Simulation summary

ωB97X-D3(BJ) gives gaseous HfH(iPr)3⁻ (doublet, anion of: hydridotriisopropylhafnium) (remark: the ion is at best metastable) a maximum bond angle θ(C-Hf-H) of 136 degrees.